Task: estimate the r²SCAN result for C14 TiZn2 (P63/mmc).
Answer: intermediate-to-maximum principal plasma frequency ratio 0.84, planar-surface α$_s$ 42 %, daylight transmittance at a film thickness of 10 nm 26 %, plasmonic figure of merit −ε′/ε″ at 633 nm 0.18, reflectivity R(λ = 633 nm) 57 % and ΔR between polarizations at 633 nm 4 points

Task: estimate the r²SCAN result for orthorhombic ZrTiCo intermetallic (Imma).
Answer: intermediate-to-maximum principal plasma frequency ratio 0.93, planar-surface α$_s$ 40 %, daylight transmittance at a film thickness of 10 nm 17 %, plasmonic figure of merit −ε′/ε″ at 633 nm 0.00, reflectivity R(λ = 633 nm) 59 % and ΔR between polarizations at 633 nm 6 points